DFT results

Calculations on Pd(BF4)2 [C2/m, #12] with r2SCAN+rVV10 yield a B–F nearest-neighbor distance of 1.35 Å and a Pd–F nearest-neighbor distance of 2.18 Å.

With DFT (r2SCAN), we obtain for MgCd3(SeO3)4 [P-1, #2] a Se–O nearest-neighbor distance of 1.67 Å, a Mg–O nearest-neighbor distance of 2.06 Å and a Cd–O nearest-neighbor distance of 2.22 Å.

Calculations on Y6FeGe2 [P-62m, #189] with DFT (r2SCAN) yield an Y–Fe nearest-neighbor distance of 2.91 Å and an Y–Ge nearest-neighbor distance of 3.01 Å.

Calculations on Rb2Na2BaBi2 [R-3m, #166] with r2SCAN+rVV10 yield a Na–Bi nearest-neighbor distance of 3.24 Å, a Na–Ba nearest-neighbor distance of 3.63 Å and a minimum Rb–Rb interatomic distance of 3.79 Å.

With r2SCAN+rVV10, we obtain for WMoSeS3 [P3m1, #156] a Mo–S nearest-neighbor distance of 2.41 Å, a W–S nearest-neighbor distance of 2.41 Å and a W–Se nearest-neighbor distance of 2.51 Å.

Calculations on Sr2ScPt4Sn3 [P-4m2, #115] with DFT (r2SCAN) yield a Pt–Sn nearest-neighbor distance of 2.64 Å, a Sc–Pt nearest-neighbor distance of 2.73 Å and a Sr–Sn nearest-neighbor distance of 3.47 Å.

With DFT (r2SCAN), we obtain for UNpZr2N4 [P2/m, #10] a Zr–N nearest-neighbor distance of 2.28 Å, a U–N nearest-neighbor distance of 2.44 Å and a Np–N nearest-neighbor distance of 2.46 Å.

With DFT (r2SCAN), we obtain for Au4InSb2 [P-1] an Au–Sb nearest-neighbor distance of 2.70 Å and an Au–In nearest-neighbor distance of 2.76 Å.

With r2SCAN+rVV10, we obtain for Sn2OF2 [C2/m, #12] a Sn–O nearest-neighbor distance of 2.03 Å and a Sn–F nearest-neighbor distance of 2.21 Å.

Calculations on Sc2AgSn3 [C2/c, #15] with DFT (r2SCAN) yield an Ag–Sn nearest-neighbor distance of 2.94 Å and a Sc–Sn nearest-neighbor distance of 2.99 Å.

With DFT (r2SCAN), we obtain for Pd15In4Bi [P4/mmm, #123] a Pd–In nearest-neighbor distance of 2.81 Å, a minimum Pd–Pd interatomic distance of 2.81 Å and a Pd–Bi nearest-neighbor distance of 2.84 Å.

Calculations on Sc3Zr4TaN8 [R-3m] with DFT (r2SCAN) yield a Ta–N nearest-neighbor distance of 2.22 Å, a Sc–N nearest-neighbor distance of 2.24 Å and a Zr–N nearest-neighbor distance of 2.26 Å.